Simulation summary

With r²SCAN, we obtain for Rb4SeTe in R-3m, no. 166 a calculated band gap of 2.2 eV.